Simulation summary

| Formula | Space group | System | Method | Remark | Result |
|---|---|---|---|---|---|
| low-density a-InGaZnO₄ model with ρ = 5.24 g·cm⁻³ | - | Ga atom (with a share of the trapped electrons; neighbours O at 1.87, 1.91 and 1.96 Å; nearest metal Zn at 2.45 Å; 3.39 Å from the defect) at an O vacancy (charge 0; the missing O was bonded to 2 In and 1 Ga; nearest metals In at 2.4 Å, In at 2.5 Å, Ga at 3.1 Å, Ga at 3.4 Å and In at 3.5 Å) | HSE06 ΔSCF on r2SCAN geometries | not checked against measurements; a learned potential made the glass | ΔBE(Ga 2p) relative to the Ga mean in the defect-free film -0.76 eV |
| β-Ga2O3 | C2/m | vacancy of O next to interstitial H, charge +1, on the O site with 3 Ga at 1.84 to 1.94 Å, atom: Ga with 5 O at 1.90 to 2.02 Å, 2.1 Å from the defect | PBEsol ΔSCF on r2SCAN geometries | such values missed their lab check, which had only other elements; the H fills the vacancy | Ga 2p core-level shift relative to the same site in the perfect crystal 0.75 eV; Ga 2p binding energy minus its site-averaged value in the defect-free lattice 0.69 eV |